compound & symmetry & system & theory & lowest optical phonon at the zone centre (negative if imaginary) [cm⁻¹] \\
\hline
O$_{4}$ScTa & C2/m & - & MACE-MPA-0 (machine-learned potential) & 65.07 \\
Cu2NiSiO4 & P2/m & -0.8% uniaxial strain along [001] & PBEsol & 84.07 \\